silver metaphosphate in I4₁, No. 80
functional: DFT (PBE)
density: 2.20 g/cm³
cohesive energy: 4.57 eV/atom

OsNi₂Re₂W in P2₁/m, No. 11
functional: DFT (r2SCAN)
density: 17.93 g/cm³
energy above competing phases: 86 meV/atom
cohesive energy: 6.75 eV/atom
states at Fermi level: 0.62 per eV per atom

full-Heusler FeCo₂Ge
functional: DFT (r2SCAN)
density: 8.82 g/cm³
energy above competing phases: -23 meV/atom
cohesive energy: 4.70 eV/atom
states at Fermi level: 0.15 per eV per atom

hollandite titanium dioxide in I4/m, No. 87
functional: r2SCAN+U
density: 3.43 g/cm³
energy above competing phases: 65 meV/atom
experiment: density 3.46 g/cm³ (hollandite TiO2(H))

Ni₃Rb₂S₄ in P6₃/mmc, No. 194
functional: DFT (PBE)
density: 3.65 g/cm³
energy above competing phases: -119 meV/atom
cohesive energy: 3.86 eV/atom

InPt₂Sr₂H₂ in C2/c, No. 15, no spin
functional: DFT (r2SCAN)
density: 7.34 g/cm³
cohesive energy: 3.93 eV/atom
states at Fermi level: 0.22 per eV per atom

Mn2O3 in Iba2
functional: r2SCAN+U
density: 4.96 g/cm³
experiment: Mn2O3 (phase not stated): density 4.9 g/cm³

AlAuS₂ in R3̄m, No. 166
functional: r2SCAN+rVV10
density: 6.25 g/cm³
energy above competing phases: -40 meV/atom
cohesive energy: 4.28 eV/atom

K2MnVO4 in Pc
functional: r2SCAN+U
density: 3.16 g/cm³
energy above competing phases: 74 meV/atom

MnNH₃Te in P2₁/m, No. 11
functional: r2SCAN+rVV10
density: 3.16 g/cm³
cohesive energy: 3.42 eV/atom

ReTlOCl₅ in Ama2, No. 40
functional: r2SCAN+rVV10
density: 4.63 g/cm³
cohesive energy: 3.58 eV/atom

RbTlBr3 in P-1
functional: r2SCAN+rVV10
density: 5.37 g/cm³
cohesive energy: 2.70 eV/atom

YAuPb in F-43m
functional: DFT (r2SCAN)
density: 10.43 g/cm³
energy above competing phases: -108 meV/atom
cohesive energy: 4.28 eV/atom
states at Fermi level: 0.03 per eV per atom

FeRh₂Si in I4/mmm, No. 139
functional: DFT (r2SCAN)
density: 9.32 g/cm³
energy above competing phases: 46 meV/atom
cohesive energy: 5.61 eV/atom
states at Fermi level: 0.27 per eV per atom

TiCoLi₂O₄ in C2, No. 5
functional: DFT (r2SCAN)
density: 4.36 g/cm³
energy above competing phases: 60 meV/atom
cohesive energy: 5.38 eV/atom

ThFeB4 in P4/mmm
functional: DFT (r2SCAN)
density: 8.64 g/cm³
energy above competing phases: 29 meV/atom
cohesive energy: 6.41 eV/atom
states at Fermi level: 0.24 per eV per atom

Mn2SbTe in Pnma
functional: DFT (r2SCAN)
density: 6.44 g/cm³
cohesive energy: 3.13 eV/atom
states at Fermi level: 0.27 per eV per atom

Co₃VB₂ in P6/mmm, No. 191, no spin
functional: DFT (r2SCAN)
density: 7.42 g/cm³
cohesive energy: 5.33 eV/atom
states at Fermi level: 0.69 per eV per atom

SnKP in P6₃mc, No. 186
functional: r2SCAN+rVV10
density: 3.56 g/cm³
energy above competing phases: 22 meV/atom
cohesive energy: 3.09 eV/atom

Rb4SnCl6 in R-3c
functional: r2SCAN+rVV10
density: 3.14 g/cm³
energy above competing phases: 16 meV/atom
cohesive energy: 3.34 eV/atom

In₃Ag₃Pd₄Ba₂ in Cmmm, No. 65
functional: DFT (r2SCAN)
density: 8.39 g/cm³
cohesive energy: 3.49 eV/atom
states at Fermi level: 0.574 per eV per atom

caesium tetrafluoroborate in I4₁/amd, No. 141
functional: DFT (r2SCAN)
density: 3.57 g/cm³
energy above competing phases: -232 meV/atom
cohesive energy: 4.95 eV/atom
experiment: CsBF4 (barite type, Pnma): density 3.305 g/cm³

VLiB₄ in P6/mmm, No. 191
functional: DFT (r2SCAN)
density: 3.32 g/cm³
cohesive energy: 5.61 eV/atom
states at Fermi level: 0.30 per eV per atom

arsenic pentachloride in P4̄3m, No. 215
functional: DFT (r2SCAN)
density: 2.16 g/cm³
energy above competing phases: 47 meV/atom
cohesive energy: 2.11 eV/atom

uranium diarsenide in Pnma, No. 62
functional: DFT (r2SCAN)
density: 9.69 g/cm³
energy above competing phases: 40 meV/atom
cohesive energy: 4.58 eV/atom
states at Fermi level: 0.36 per eV per atom

Zn₂Pt₃S₂ in R3̄m, No. 166
functional: DFT (r2SCAN)
density: 10.96 g/cm³
energy above competing phases: 227 meV/atom
cohesive energy: 4.12 eV/atom
states at Fermi level: 0.23 per eV per atom

AlLuCl₆ in C2, No. 5
functional: r2SCAN+rVV10
density: 3.43 g/cm³
energy above competing phases: 18 meV/atom
cohesive energy: 4.25 eV/atom

TiSeBr in Pm, No. 6
functional: DFT (r2SCAN)
density: 4.54 g/cm³
energy above competing phases: 65 meV/atom
cohesive energy: 4.19 eV/atom
states at Fermi level: 0.31 per eV per atom

BiBe₂Ni₄Te in P4/nmm, No. 129
functional: r2SCAN+rVV10
density: 8.29 g/cm³
energy above competing phases: 70 meV/atom
cohesive energy: 4.28 eV/atom
states at Fermi level: 0.49 per eV per atom

Mo₃O₁₅P₄ in Pmmn, No. 59
functional: r2SCAN+U
density: 3.80 g/cm³
energy above competing phases: 115 meV/atom

Bi₂Mn in I4/mcm, No. 140
functional: r2SCAN+rVV10
density: 10.59 g/cm³
energy above competing phases: 99 meV/atom
cohesive energy: 2.79 eV/atom
states at Fermi level: 0.48 per eV per atom

MnNaAsO₄ in Pc, No. 7
functional: r2SCAN+U
density: 3.22 g/cm³